Computed values

Calculations on Al5Cu5Y2 (Pmmm) with DFT (r2SCAN) yield a formation enthalpy of -0.48 eV atom⁻¹. Calculations on Au11Sc3 (Immm) with DFT (r2SCAN) yield a formation enthalpy of -0.44 eV atom⁻¹. With r2SCAN+rVV10, we obtain for YRbSe2 (P6_3/mmc) a formation enthalpy of -2.04 eV atom⁻¹. With r2SCAN+U, we obtain for MnCu2SbO4 (P-3m1) a formation enthalpy of -1.05 eV atom⁻¹. Calculations on Al3Mn4W2C3 (C2/c) with DFT (r2SCAN) yield a formation enthalpy of -0.12 eV atom⁻¹. With DFT (r2SCAN), we obtain for Sn2PtNiMg2Li2 (P-4m2) a formation enthalpy of -0.52 eV atom⁻¹. With DFT (r2SCAN), we obtain for Cu4LaP2 (R-3m) a formation enthalpy of -0.58 eV atom⁻¹. Calculations on Al3GdEuO7 (P2_1) with DFT (r2SCAN) yield a formation enthalpy of -3.40 eV atom⁻¹.